Task: estimate the r2SCAN+U result for CaFeV(P<sub>2</sub>O<sub>7</sub>)<sub>2</sub> in P1, triclinic.
Answer: volume 12.5 Å³ per atom